[PET-OMat-S (machine-learned potential)] monoclinic Ag3P11 (#8): formation energy = -0.05 eV per atom
[DFT-LDA] orthorhombic Hg3ZnSe2Te2 (#35): formation energy = -0.20 eV per atom
[rev-vdW-DF2] In4Sb3Se (I-42m) (remark: doubtful: it includes the strain energy of another functional's geometry): formation energy = -0.10 eV per atom
[MACE-MPA-0 (machine-learned potential)] monoclinic ZrNa2K2S3Se (#8): formation energy = -1.30 eV per atom
[PET-OMat-S (machine-learned potential)] rhombohedral Si5Ge3Sn2 (#160): formation energy = 0.10 eV per atom
[r2SCAN+D3(BJ)-ATM] trigonal WSnBaO6 (#149): formation energy = -2.45 eV per atom
[optB88-vdW] tetragonal AgLi2NaI4 (#121): formation energy = -1.28 eV per atom
[MACE-MPA-0+D3(BJ) (machine-learned potential)] trigonal Ga2Y3ScN6 (#156): formation energy = -1.22 eV per atom
[SCAN+rVV10] monoclinic Sb2BiPTe2Se4 (#8): formation energy = -0.12 eV per atom
[optB88-vdW] monoclinic MnCaTe2O8 (#12): formation energy = -1.58 eV per atom
[r²SCAN] rhombohedral GaAuSrBa (#160): formation energy = -0.58 eV per atom
[GGA-PBEsol] orthorhombic IrNb (#63): formation energy = -0.49 eV per atom
[r²SCAN] rhombohedral HgCdO2 (#166): formation energy = -0.84 eV per atom
[GGA-PBEsol] orthorhombic NbScO4 (#30): formation energy = -3.14 eV per atom
[DFT-LDA] tetragonal Sr4Ag3LiAs4 (#121): formation energy = -0.89 eV per atom
[rev-vdW-DF2] tetragonal IrCaGe3 (#107) (remark: doubtful: it includes the strain energy of another functional's geometry): formation energy = -0.43 eV per atom